Simulation summary

## Ba1 Na1 Se3 Y1 (Cmcm, no. 63), with the lattice vectors of BaYAgSe3
r²SCAN results
mean nearest-neighbour distance: 2.783 Å
average Na-site bond length (4 nearest neighbors): 2.645 Å

## Br1 Pd1 Te1 (C2/m, no. 12)
evGW0@r2SCAN results
calculated electronic band gap: 1.1 eV

## Fe1 Ga1 Si1 (C2/m, no. 12)
PBEsol+DMFT results
calculated electronic band gap: 0.0 eV

## Cr1 Mn4 Nb5 (P4/mmm, no. 123), under biaxial strain of -1.5% in the (001) plane
PBEsol results
strain perpendicular to the (001) plane: 0.979 %

## Ag1 Ge1 Pd2 (P4/mmm, no. 123), with the lattice vectors of Pd2AgSn
LDA results
density of states N(E) averaged over approximately EF ± 0.2 eV: 0.702 states/eV per atom
average electron speed at the Fermi level: 4.125 10⁵ m/s

## Li9Mg2GeO3 (P-3m1)
MACE-MPA-0 (machine-learned potential) results
single-crystal elastic constant C11: -44.45 GPa
single-crystal elastic constant C12: 150.0 GPa
single-crystal elastic constant C13: 11.97 GPa
single-crystal elastic constant C33: 90.87 GPa
single-crystal elastic constant C44: 16.93 GPa

## C3 Y4 (I-43d, no. 220), at 3 GPa
HSE06 results
atomic volume: 17 Å³ per atom

## PbFBr (Cmcm), started as Cmcm
rVV10 results
G_Hill: 9.40 GPa
modulus of elasticity (Hill average): 24.80 GPa
polycrystalline Poisson's ratio ν (Hill average): 0.319
isotropic aggregate VP: 2.382 km s⁻¹
transverse sound velocity vt of the polycrystalline aggregate: 1.229 km s⁻¹

## tungsten tetraboride (Immm, no. 71), +3.38% [100]/[010] shear strain
r²SCAN results
mean nearest-neighbour distance: 1.873 Å
minimum first-shell coordination distance d_min of B: 1.790 Å
distance from B to its farthest first-shell neighbor: 1.942 Å

## C2 Fe1 P2 Ru3 Sc2 (Cm, no. 8), under biaxial strain of +0.8% in the (100) plane
r²SCAN results
density of states N(E) averaged over approximately EF ± 0.2 eV: 0.375 states/eV per atom
elastic strain energy: 1.365 meV atom⁻¹
mean biaxial stress (tension positive): 2.177 GPa

## F6 Mo1 Tl1 (Fm-3m, no. 225)
MACE-MPA-0 (machine-learned potential) results
G_Hill: 2.76 GPa
modulus of elasticity (Hill average): 7.72 GPa
single-crystal elastic constant C11: 21.48 GPa
single-crystal elastic constant C12: 8.54 GPa
single-crystal elastic constant C44: 1.42 GPa
polycrystalline Poisson's ratio ν (Hill average): 0.400

## Co1 Ni1 Ta1 (Cmcm, no. 63)
HISS results
remark: without LO-TO splitting
ω_max(Γ): 338 cm-1

## Fe1 Hf1 In1 Rh1 (F-43m, no. 216), with the lattice vectors of HfFeRhAl
MACE-MPA-0 (machine-learned potential) results
G_Hill: 104.0 GPa
modulus of elasticity (Hill average): 278.9 GPa
single-crystal elastic constant C11: 381.1 GPa
single-crystal elastic constant C12: 245.9 GPa
single-crystal elastic constant C44: 138.9 GPa
polycrystalline Poisson's ratio ν (Hill average): 0.340

## NaLiCa2I6 (R3)
PET-OMat-S (machine-learned potential) results
atomic volume: 38 Å³ per atom

## Ag1 Hg2 Sb1 (Amm2, no. 38)
LDA results
density of states N(E) averaged over approximately EF ± 0.2 eV: 0.146 states/eV per atom

## Ga5N3Se3 (Pmm2)
PBEsol results
formation enthalpy: -0.4 eV atom⁻¹

## Al5 Co1 Ni1 (R3m, no. 160)
RPA@PBEsol results
remark: doubtful: it includes the strain energy of another functional's geometry
formation enthalpy: -0.2 eV atom⁻¹

## Y4RuNi3 (I4/mmm)
r2SCAN+rVV10 results
remark: doubtful: it includes the strain energy of another functional's geometry
formation enthalpy: -0.3 eV atom⁻¹

## Ba1 Ga2 O7 P2 (R32, no. 155), with the lattice vectors of BaGa2B2O7
N12 results
remark: doubtful: a control may not isolate what it is meant to, or may not be quite as described
average electron effective mass: 2.70 m_0

## Al1 Ni5 Se2 (I4/mmm, no. 139), under biaxial strain of +2.25% in the (001) plane
r2SCAN+D3(BJ) results
density of states N(E) averaged over approximately EF ± 0.2 eV: 0.551 states/eV per atom
elastic strain energy: 5.991 meV atom⁻¹
mean biaxial stress (tension positive): 2.965 GPa

## hafnium silicate (Cmmm, no. 65)
HSE06 results
calculated electronic band gap: 3.6 eV
expt.: HfSiO4 (amorphous): band gap = 6.0 eV

## C16H15 (P-1, no. 2)
r2SCAN+D4 results
remark: doubtful: the cell isn't fully relaxed
lowest ω_opt(Γ) (< 0 if imaginary): 47.96 cm-1
ε∞ (isotropic average): 3.535
n∞ (orientational average): 1.880

## Cu1 O7 Sc1 V2 (C2, no. 5)
r2SCAN-L results
calculated electronic band gap: 0.8 eV

## Ag2 Cd1 Se2 Si1 Te2 (Fmm2, no. 42)
PET-OMat-S (machine-learned potential) results
atomic volume: 29 Å³ per atom